Calculated properties

Task: estimate the r2SCAN with HSE06's shift result for Si40.6B2.1O2.9N54.4 glass (remark: a learned potential made the glass).
Answer: calculated E_Tauc 4.51 eV and index of refraction at 633 nm 2.013

Q: What does a learned potential give for Si-La-O glass (cation ratio Si:La = 80:20)?
A: The density is 3.035 g/cc, the atomic density is 65.72 atoms/nm³ and the mean coordination number (CN) of cations is 4.521.

Q: What does r2SCAN with HSE06's shift give for hafnium silicon tantalum oxide glass (Hf0.63Si0.27Ta0.1O2.05) (remark: a learned potential made the glass)?
A: The calculated E_Tauc is 5.35 eV and the index of refraction at 633 nm is 1.919.

Q: What does DFT (r2SCAN) give for (Ta0.55Nb0.45)2O5 glass (remark: a learned potential made the glass)?
A: The static relative permittivity is 20.3.

Q: What does DFT (r2SCAN) give for silicon boron zinc oxide glass (Si0.63B0.25Zn0.12O1.755) (remark: a learned potential made the glass)?
A: The static relative permittivity is 4.77.

Task: estimate the r2SCAN+rVV10 result for Sb-Te-P-S glass (23 at.% Te, 15 at.% P and 7 at.% S, balance Sb) (remark: a learned potential made the glass).
Answer: density 5.536 g/cc, Young's modulus 28.0 GPa, average CN 2.85, mean bond length ⟨d⟩ 2.763 Å and formation energy per atom (E_form) 0.0655 eV atom⁻¹

Task: estimate the r2SCAN+rVV10 result for Si29.6Al11O26.7N32.7 glass (remark: a learned potential made the glass).
Answer: density 2.928 g/cc, Young's modulus 181 GPa, cation coordination number (mean) 4.05, mean bond length ⟨d⟩ 1.741 Å and formation energy per atom (E_form) -1.90 eV atom⁻¹

Q: What does DFT (r2SCAN) give for amorphous Zn80Sn20 oxide (remark: a learned potential made the glass)?
A: The static relative permittivity is 13.8.

Q: What does DFT (r2SCAN) give for (Hf0.52Ti0.48)O2 glass (remark: a learned potential made the glass)?
A: The static relative permittivity is 26.0.

Q: What does r2SCAN with HSE06's shift give for tantalum bismuth niobium oxide glass (Ta0.5Bi0.35Nb0.15O2.15) (remark: a learned potential made the glass)?
A: The calculated E_Tauc is 4.02 eV and the index of refraction at 633 nm is 2.207.

Task: estimate the r2SCAN+D3 result for S-Ge-As glass (25 at.% Ge and 9 at.% As, balance S) (remark: a learned potential made the glass).
Answer: calculated electronic gap not counting tail states 2.43 eV

Task: estimate the r2SCAN with HSE06's shift result for Te-S-Ge-Si glass (20 at.% S, 5 at.% Ge and 5 at.% Si, balance Te) (remark: a learned potential made the glass; this method failed a lab check: Tauc gap, between like materials).
Answer: calculated E_Tauc 0.680 eV

Q: What does DFT (r2SCAN) give for amorphous Si41Y32Al27 oxynitride with 20% N (remark: a learned potential made the glass)?
A: The static relative permittivity is 10.7.

Q: What does r2SCAN+rVV10 give for silicon boron phosphorus oxide glass (Si0.51B0.34P0.15O1.905) (remark: a learned potential made the glass)?
A: The density is 2.224 g/cc, the Young's modulus is 48.8 GPa, the cation coordination number (mean) is 3.69, the mean bond length ⟨d⟩ is 1.537 Å and the formation energy per atom (E_form) is -2.71 eV atom⁻¹.

Q: What does r2SCAN with HSE06's shift give for Te-As-Si glass (21 at.% As and 15 at.% Si, balance Te) (remark: a learned potential made the glass; this method failed a lab check: Tauc gap, between like materials)?
A: The calculated E_Tauc is 0.952 eV.

Task: estimate the DFT (r2SCAN) result for glassy Fe-Co-B-P (13 at.% Co, 7 at.% B and 5 at.% P, balance Fe) (remark: a learned potential made the glass).
Answer: density 7.534 g/cc, average CN 12.4, mean bond length ⟨d⟩ 2.536 Å and formation energy per atom (E_form) 0.0261 eV atom⁻¹

Q: What does r2SCAN with HSE06's shift give for Se-Si-S glass (26 at.% Si and 24 at.% S, balance Se) (remark: a learned potential made the glass)?
A: The index of refraction at 1550 nm is 2.086.

Task: estimate the DFT (r2SCAN) result for aluminum silicon yttrium oxide glass (Al0.54Si0.36Y0.1O1.68) (remark: a learned potential made the glass).
Answer: formation energy per atom (ΔE_f) -3.105 eV atom⁻¹

Q: What does DFT (r2SCAN) give for silicon zinc oxide glass (Si0.61Zn0.39O1.61) (remark: a learned potential made the glass)?
A: The static relative permittivity is 6.03.

Task: estimate the hybrid DFT (HSE06) result for S-Si-As glass (20 at.% Si and 15 at.% As, balance S) (remark: a learned potential made the glass).
Answer: calculated electronic gap not counting tail states 3.44 eV

Task: estimate the r2SCAN with HSE06's shift result for amorphous Hf48Ti22La20Ba10 oxide (remark: a learned potential made the glass).
Answer: calculated E_Tauc 4.63 eV and index of refraction at 633 nm 2.071

Q: What does DFT (r2SCAN) give for glassy Fe-B-Cu (15 at.% B and 8 at.% Cu, balance Fe) (remark: a learned potential made the glass)?
A: The density is 7.498 g/cc, the average CN is 12.2, the mean bond length ⟨d⟩ is 2.498 Å and the formation energy per atom (E_form) is 0.0914 eV atom⁻¹.

Task: estimate the r2SCAN+rVV10 result for amorphous Ti51Al49 oxide (remark: a learned potential made the glass).
Answer: density 3.668 g/cc, Young's modulus 148 GPa, cation coordination number (mean) 5.26, mean bond length ⟨d⟩ 1.893 Å and formation energy per atom (E_form) -3.26 eV atom⁻¹

Q: What does r2SCAN with HSE06's shift give for amorphous Ge20S46Te34 (remark: a learned potential made the glass)?
A: The index of refraction at 1550 nm is 2.893.

Q: What does r2SCAN+rVV10 give for amorphous Ta50Ti37Pb13 oxide (remark: a learned potential made the glass)?
A: The density is 6.761 g/cc, the Young's modulus is 89.0 GPa, the cation coordination number (mean) is 5.78, the mean bond length ⟨d⟩ is 2.052 Å and the formation energy per atom (E_form) is -2.99 eV atom⁻¹.

Q: What does r2SCAN with HSE06's shift give for SiCN0.5 glass (2.852 g/cm3) (remark: a learned potential made the glass; this method failed a lab check: refractive index)?
A: The index of refraction at 633 nm is 2.724.

Q: What does r2SCAN+rVV10 give for amorphous zirconium lead titanium oxide (Pb/(Zr+Pb+Ti) = 0.39, Ti/(Zr+Pb+Ti) = 0.11) (remark: a learned potential made the glass)?
A: The density is 6.599 g/cc, the Young's modulus is 73.9 GPa, the cation coordination number (mean) is 5.72, the mean bond length ⟨d⟩ is 2.220 Å and the formation energy per atom (E_form) is -2.88 eV atom⁻¹.

Task: estimate the DFT (r2SCAN) result for Al-Zr-Si-O glass (cation ratio Al:Zr:Si = 76:18:6) (remark: a learned potential made the glass).
Answer: static relative permittivity 10.6

Task: estimate the DFT (r2SCAN) result for amorphous W61B29Si10 (remark: a learned potential made the glass).
Answer: density 15.11 g/cc, average CN 11.3, mean bond length ⟨d⟩ 2.635 Å and formation energy per atom (E_form) 0.0786 eV atom⁻¹

Task: estimate the r2SCAN with HSE06's shift result for Se-Te-Ge glass (44 at.% Te and 11 at.% Ge, balance Se) (remark: a learned potential made the glass).
Answer: index of refraction at 1550 nm 3.769

Q: What does r2SCAN+rVV10 give for amorphous Zr50Bi25Ti25 oxide (remark: a learned potential made the glass)?
A: The density is 6.158 g/cc, the Young's modulus is 109 GPa, the cation coordination number (mean) is 6.08, the mean bond length ⟨d⟩ is 2.133 Å and the formation energy per atom (E_form) is -3.07 eV atom⁻¹.

Task: estimate the r2SCAN+rVV10 result for Si0.441N0.559:H glass (32 at.% H, 2.522 g/cm3) (remark: a learned potential made the glass).
Answer: Young's modulus 144 GPa, mean bond length ⟨d⟩ 1.752 Å, formation energy per atom (E_form) -0.705 eV atom⁻¹ and pressure 3.3 GPa